Simulation summary

* θ-Al2O3, F(O): HSE06 metastable ε(1+/0) − Ev 6.33 eV, metastable Ec − ε(1+/0) 0.24 eV, metastable ε(0/1-) − Ev 5.83 eV, metastable Ec − ε(0/1-) 0.73 eV
* zircon-type ZrSiO4, V(O)–V(O): HSE06 metastable ε(0/1-) − Ev 5.85 eV, metastable Ec − ε(0/1-) 0.60 eV, metastable ε(1-/2-) − Ev 5.84 eV, metastable Ec − ε(1-/2-) 0.61 eV
* wurtzite ZnO, V(O)–Si(Zn): r²SCAN (remark: Si_Zn–v_O(+4) may not be converged) metastable ε(4+/3+) − Ev 0.68 eV
* HfO2 (space group Pca21), Sr on Hf's site next to a vacancy of O: HSE06 metastable ε(1+/0) − Ev 0.67 eV, metastable Ec − ε(1+/0) 5.42 eV, metastable ε(2-/3-) − Ev 5.67 eV, metastable Ec − ε(2-/3-) 0.41 eV, metastable ε(3-/4-) − Ev 5.47 eV, metastable Ec − ε(3-/4-) 0.62 eV
* h-BN (space group P63/mmc), B on N's site next to Be on B's site: r²SCAN (remark: B_N–Be_B(+1) may not be converged) metastable ε(2+/1+) − Ev 0.51 eV
* HfZrO4 (space group #7), W(Hf)–Sr(Hf), ordered alloy: r²SCAN (remark: some electrons of Sr_Hf–W_Hf(-5) may be the host's own; Sr_Hf–W_Hf(-5) may not be converged) metastable ε(4-/5-) − Ev 4.27 eV
* rock-salt MgO, H(i)–H(i): HSE06 metastable ε(2+/1+) − Ev 4.37 eV, metastable Ec − ε(2+/1+) 2.17 eV, metastable ε(1+/0) − Ev 2.59 eV, metastable Ec − ε(1+/0) 3.95 eV, metastable ε(1-/2-) − Ev 4.75 eV, metastable Ec − ε(1-/2-) 1.79 eV
* beta-Ga2O3 (space group #12), S(O)–Mg(Ga): HSE06 metastable ε(1+/0) − Ev 2.38 eV, metastable Ec − ε(1+/0) 1.81 eV, metastable ε(0/1-) − Ev 1.70 eV, metastable Ec − ε(0/1-) 2.49 eV
* cubic GaP, H(i)–Mg(Ga): r²SCAN metastable ε(1-/2-) − Ev 1.04 eV
* wurtzite GaN (space group #186), F(i)–Si(Ga): HSE06 metastable ε(1+/0) − Ev 0.18 eV, metastable Ec − ε(1+/0) 3.02 eV
* bixbyite Sc2O3, V(Sc)–Mg(Sc): r²SCAN (remark: Mg_Sc–v_Sc(-4) may not be converged) metastable ε(3-/4-) − Ev 1.36 eV
* monoclinic ZrO2 (space group P21/c), Al on Zr's site next to Sr on Zr's site: r²SCAN (remark: the host may rearrange around Al_Zr–Sr_Zr(-1)) metastable ε(1-/2-) − Ev 1.18 eV